Q: What does LAK on r2SCAN geometries give for an O atom (bonded to 1 In and 3 Zn at 1.93 to 2.14 Å) in non-crystalline In-Zn oxide of metal composition In:Zn = 1:5 (melt-quench model no. 2, without defects) (remark: such values missed their lab check; a learned potential made the glass)?
A: The quadrupole coupling C_Q of ¹⁷O is 1.51 MHz.

Q: What does DFT (r2SCAN) give for a complex of a Ga-for-Si substitution and a C-for-Si substitution in alpha-quartz SiO2 (defect charge 0, C1 point symmetry)?
A: The bond length C-O (the shortest at the defect) is 1.237 Å and the net spin moment is 1 μB.

Task: estimate the DFT (r2SCAN) result for Mg at an interstitial site in orthorhombic NiSi (Pnma) (remark: not checked against measurements; it pushes an atom of Ni off its site).
Answer: solution energy (against bulk Mg) 3.01 eV

Q: What does HSE06 on r2SCAN geometries give for a Ga atom (neighbours O at 1.78, 1.78 and 1.86 Å; nearest metal Zn at 3.03 Å; 1.82 Å from the defect) with the most spin in its sphere at an O vacancy (charge +1; the missing O was bonded to 1 Ga and 3 Zn; nearest metals Ga at 1.8 Å, Zn at 1.9 Å, Zn at 2.1 Å, Zn at 2.6 Å and Zn at 3.3 Å) in amorphous InGaZnO_x (In/Ga/Zn molar ratio 1/3/6) (remark: a learned potential made the glass; this form is never the stable one in HSE06)?
A: The net s spin on the atom (in its PAW sphere) is 0.032 electrons, the net p spin on the atom (in its PAW sphere) is 0.057 electrons and the net d spin on the atom (in its PAW sphere) is 0.017 electrons.

Task: estimate the r2SCAN+rVV10//rev-vdW-DF2 result for the reaction NH* → H* + N* on Rh(111) precovered with 4.0 C per nm² (1.01 nm² cell) (remark: the same calculation in rev-vdW-DF2 missed its lab check on clean surfaces' barriers; the slab's lower magnetic state isn't used).
Answer: reverse activation barrier from the separately adsorbed products 0.92 eV and energy of the transition state less that on the clean surface, both relative to the gas 0.41 eV

Task: estimate the B2GP-PLYP-D3(BJ)//ωB97X-D3(BJ) result for the gas-phase dissociation NbF4(NCO) → NbF3(NCO) + F (remark: not checked against measurements).
Answer: bond dissociation energy at 0 K 5.21 eV

Q: What does HSE06+rVV10 on r2SCAN+rVV10 geometries give for free-standing pristine monolayer 1T-PtS2?
A: The highest filled level relative to the vacuum is -7.11 eV and the lowest empty level relative to the vacuum is -4.36 eV.

Task: estimate the r2SCAN molecular dynamics result for one impact of a neutral 25 eV Ar atom on free sheet of graphene (incident along the normal, on a line that passes 1.10 Å from C at the top and 1.11 Å from C at the top, slab at 0 K) (remark: not checked against measurements; one trajectory, not a mean).
Answer: kinetic energy of the reflected Ar 1.60 eV, share of its energy that the reflected Ar keeps 6.4 %, exit angle of the reflected Ar (from the normal) 11 degrees and scattering angle of the reflected Ar (from its incident direction) 169 degrees

Q: What does r2SCAN ΔSCF on r2SCAN+rVV10 geometries give for a C atom (in C9H24HfN3; bonded to 3 H and C; one of 3 alike) of the adsorbed product of the step O-H* + Hf(NEtMe)4 → O-Hf(NEtMe)3* + HNEtMe on hydroxylated monoclinic HfO2 (-111) facet with 2.3 terminal OH and 2.3 μ-OH groups per nm² (θ = 0.76 nm⁻²) (remark: its lab check passed, but had no case like this; the product may have lower forms)?
A: The core-level C 1s binding energy (from the vacuum level of the adsorbate-free surface, calibrated to one measured line) is 289.96 eV.

Task: estimate the DFT (PBEsol) result for antipolar orthorhombic (Pbca) ZrO2 with La on 12.5% of the cation sites and Ta on 12.5% of the cation sites (stress-free, one quasi-random Zr24La4Ta4O64 cell) (remark: not checked against measurements; the polar phase is strongly distorted).
Answer: energy relative to the polar Pca21 phase 1.3 meV per formula unit

Q: What does scalar-relativistic MP2 give for an isolated Li⁰–Ru⁰ atom pair (state: lowest found, energy reference: free atoms) (remark: not checked against measurements)?
A: The interaction energy (1.4 Å apart) is 3.436 eV, the interaction energy (1.5 Å apart) is 1.992 eV, the interaction energy (1.6 Å apart) is 1.064 eV, the interaction energy (1.8 Å apart) is -0.124 eV and the interaction energy (2 Å apart) is -0.905 eV.

Task: estimate the r2SCAN on r2SCAN+rVV10 geometries result for a surface Al atom (bonded to 6 Ni and 4 Al, and to F of the adsorbate; 0.1 Å above the adsorbate-free surface's top heavy atom; Al-Ni 2.46 to 2.65 Å, Al-Al 2.75 to 2.99 Å, Al-adsorbate F 1.87 Å; one of 2 alike) beside reacted SF6 (split into F3S (on Ni) and 3 × F (on Al)) on bare NiAl (110) substrate (θ = 1.08 nm⁻²) (remark: other products may be lower).
Answer: Bader charge of Al (ground state) 1.78 e and Bader charge of Al (with the core hole, counting its charge) 0.41 e

Q: What does LAK on r2SCAN geometries give for In-doped 4H-SiC (P6₃mc, 1.0×10²¹ cm⁻³, 2.08% of C sites substituted) (uncharged dopants in a regular array, each on a hexagonal site next to 4 silicon atoms, r2SCAN lattice as before doping, 3m symmetry at the dopant, SOC ignored) (remark: not checked against measurements; another form is close in energy, and other methods may prefer it)?
A: The shift of the valence band edge on doping (aligned at the host's cores) is -0.172 eV, the spectral weight kept by the valence band edge is 78 %, the share of the valence band edge on In is 1.4 %, the spin splitting of the valence band edge (minority minus majority) is 0.022 eV, the shift of the conduction band edge on doping (aligned at the host's cores) is -0.009 eV and the spectral weight kept by the conduction band edge is 92 %.

Task: estimate the rev-vdW-DF2 result for Nb_4 supported on single-layer h-BN (without surface reaction) (remark: the same calculation in r2SCAN+rVV10 missed its lab check).
Answer: energy of the heaped or upright form less the flat-lying form 0.32 eV

Q: What does CCSD(T)//ωB97M-V give for the gas-phase reaction Zr(NMe2)3(StBu) → Zr(NMe2)3(SH) + Me2C=CH2 (remark: not checked against measurements)?
A: The activation enthalpy at 298 K (one step) is 238.2 kJ/mol.

Q: What does ωB97M-V//PBE0-D3(BJ) give for the gas-phase reaction Zn(acac)2(NHMe2) → Zn(acac)2 + HNMe2 (acac: acetylacetonato) (remark: not checked against measurements)?
A: The bond dissociation enthalpy at 298 K is 53.8 kJ/mol, the Gibbs energy of reaction at 298 K and 1 bar is 10 kJ/mol, the Gibbs energy of reaction at 500 K and 1 bar is -22 kJ/mol and the Gibbs energy of reaction at 700 K and 1 bar is -54 kJ/mol.

Q: What does ωB97M-V//ωB97X-D3(BJ) give for gaseous ZrCl3(NCO) (name: trichloro(isocyanato)zirconium)?
A: The N 2p share of the orbital emptied by vertical ionization is 51 %, the O 2p share of the orbital emptied by vertical ionization is 28 %, the Cl 3p share of the orbital emptied by vertical ionization is 17 % and the root-mean-square radius of the orbital emptied by vertical ionization is 2.1 Å.

Q: What does DFT (r2SCAN) give for an O atom (bonded to 3 Ga; 3.43 Å from the defect) at interstitial H (charge +1; as a hydroxyl; nearest metals Ga at 2.4 Å, Ga at 2.5 Å, Ga at 3.0 Å, Ga at 3.3 Å and Ga at 3.4 Å) in glassy Ga2O3 (remark: such values missed their lab check; a learned potential made the glass)?
A: The quadrupole coupling C_Q of ¹⁷O is 6.14 MHz and the field-gradient asymmetry η is 0.39.

Q: What does DFT (r2SCAN) give for an O atom (bonded to 1 Ga and 2 Zn; 2.94 Å from the defect) at interstitial H (charge +1; as a hydroxyl; nearest metals Zn at 2.5 Å, In at 2.6 Å, Zn at 2.6 Å, Ga at 2.7 Å and Zn at 2.9 Å) in InGaZnO4 (amorphous, low density, 5.53 g/cm³) (remark: such values missed their lab check; a learned potential made the glass; the structure isn't a minimum in HSE06; includes a lasting rearrangement of the glass)?
A: The quadrupole coupling C_Q of ¹⁷O is 5.31 MHz and the field-gradient asymmetry η is 0.49.

Q: What does RPBE on r2SCAN geometries give for Re on Au's site at the intrinsic stacking fault on (111) in cubic Au (Fm-3m) (remark: not checked against measurements)?
A: The segregation energy (on the site nearest the fault plane, negative if bound) is 0.098 eV and the segregation energy (on the lowest site near the fault, negative if bound) is 0.008 eV.

Q: What does DFT (PBEsol) give for wurtzite AlN with Ca on 8.33% of the cation sites and Sn on 8.33% of the cation sites (stress-free, one quasi-random Al40Ca4Sn4N48 cell)?
A: The static permittivity perpendicular to c (at fixed strain) is 9.16 and the static permittivity along c (at fixed strain) is 11.09.

Task: estimate the ωB97M-V//PBE0-D3(BJ) result for gaseous RhCp(CO)2.
Answer: ground-state spin multiplicity 1

Task: estimate the r2SCAN+rVV10 result for the IrAl(110)/w-AlN(0001)/IrAl(110) heterostructure under short-circuit boundary conditions (8 cation planes thick, CsCl-type IrAl strained to fit the film, abrupt single-domain model, polarized from bottom to top, with one N moved from the film's outermost layer into the electrode at the top interface, one per 83 Å², neutral cell, planes counted from the interface that the polarization points away from) (remark: not checked against measurements; the electrode is strained by up to 5.8%).
Answer: defect-induced band shift relative to the Fermi level in cation plane 7 -0.17 eV and defect-induced band shift relative to the Fermi level in cation plane 8 -0.11 eV

Q: What does HSE06 on r2SCAN+rVV10 geometries give for layered hexagonal Al0.75Sc0.25N alloyed with La (16.7% of the cation sublattice), flat layers imposed (in-plane cell vectors of the wurtzite phase's (0001) plane scaled by +2% biaxial strain, one special quasi-random Al28Sc12La8N48 cell) (remark: this method missed its lab check)?
A: The computed band gap (counting any defect levels) is 2.3 eV.

Q: What does r2SCAN + T-matrix and Boltzmann transport give for a Zr-for-B substitution in c-BP (defect charge +1, Zr in a relaxed off-site position, scattering by free carriers excluded) (remark: this method missed its lab check on dopants that give free carriers)?
A: The threshold defect concentration (lowering the lattice thermal conductivity at 300 K by 10%) is 9.1e+17 cm⁻³ and the threshold defect concentration (lowering the lattice thermal conductivity at 300 K by 50%) is 2e+19 cm⁻³.

Task: estimate the ωB97M-V//ωB97X-D3(BJ) result for gaseous GaH(NEtMe)⁻ (anion of: (ethylmethylamido)hydridogallium).
Answer: ground-state spin multiplicity 1

Task: estimate the r2SCAN+rVV10 result for the reaction AsH3(g) + H* → AsH2* + H2(g) (exchange with a surface group; the two bonds swap partners) at a surface Si atom on H/Si(111) (lateral cell size 1.15 nm²).
Answer: As-Si distance at the transition state (a bond that the reaction forms) 2.87 Å, H-H distance at the transition state (a bond that the reaction forms) 0.95 Å, As-H distance at the transition state (a bond that the reaction breaks) 1.82 Å, Si-H distance at the transition state (a bond that the reaction breaks) 1.82 Å and lower bound on the transition state's imaginary frequency 888 cm-1

Task: estimate the LAK on r2SCAN geometries result for a Zn atom (bonded to 5 O; 3.52 Å from the defect) at an O vacancy (charge +2; the missing O was bonded to 3 In and 1 Ga; nearest metals Ga at 2.1 Å, In at 2.3 Å, In at 2.4 Å, In at 2.8 Å and Zn at 2.9 Å) in amorphous InGaZnO_x (In/Ga/Zn molar ratio 3/2/1) (remark: such values missed their lab check; a learned potential made the glass; includes a lasting rearrangement of the glass).
Answer: quadrupole coupling C_Q of ⁶⁷Zn 27.1 MHz

Q: What does LC-ωPBE-D3(BJ)/SMD//B3LYP-D4 give for the aqueous cleavage of the Si-O bond of Si(OH)2-O in the ring Si(OH)2O(SiH2O)4 (a cluster model of SiO2) by HF (3 additional explicit waters, etchant concentration 1 mol/L, associative mechanism, alternative to the lowest-energy path located) (remark: this method missed its lab check)?
A: The Gibbs energy barrier at 25 °C (largest rise from the reactants or any minimum reached first) is 48.9 kJ/mol.

Task: estimate the r2SCAN-D4//ωB97X-D3(BJ) result for dissociative ionization of gas-phase WClBr4 by electron impact to give WClBr3⁺ + Br + 2e⁻ (remark: not checked against measurements).
Answer: thermochemical threshold energy at 0 K 9.95 eV

Q: What does RPBE//rev-vdW-DF2 give for the reaction Si2H6* + Cl* → SiH3SiH2* + HCl* on Si-terminated CoSi2(111) (remark: not checked against measurements; an adsorbed state has a lower form, perhaps behind a barrier; a bond is so stretched that an adsorbate may be little more than its pieces)?
A: The reaction energy (each species adsorbed separately) is -0.30 eV.

Task: estimate the harmonic transition-state theory on optB88-vdW//rev-vdW-DF2 result for SiI2CH3* → SiICH3* + I* on Mo(110) (remark: the same calculation in rev-vdW-DF2 missed its lab check on barriers; the saddle is mainly another motion than the bond's breaking; a reactant or product has no intact minimum; further bonds break past the saddle).
Answer: log10 of the forward rate constant in s⁻¹ (200 °C) 11.8, log10 of the forward rate constant in s⁻¹ (300 °C) 11.9 and log10 of the forward rate constant in s⁻¹ (400 °C) 11.9